Calculated properties

P63/mmc MoSe2(0001) on P63mc ZnO(11-20), fit 3 by r2SCAN+rVV10 with HSE06 band edges -> Ev(MoSe2) - Ev(ZnO) 1.34 eV, Ec(MoSe2) - Ec(ZnO) 0.217 eV